a-InGaZnO4 model prepared by cooling at 270 K/ps, O atom (bonded to 1 In and 2 Ga; 3.52 Å from the defect) at an O vacancy holding one H (charge -1; as H on metal; the missing O was bonded to 2 In and 1 Ga; nearest metals Zn at 1.5 Å, In at 1.9 Å, Zn at 2.1 Å, Zn at 2.6 Å and Ga at 3.0 Å)
functional: LAK on r²SCAN geometries
remark: such values missed their lab check; a learned potential made the glass; metals trap two of the electrons, and in HSE06 such forms are almost never as stable as charge +1; includes a lasting rearrangement of the glass
quadrupole coupling C_Q of ¹⁷O: 3.01 MHz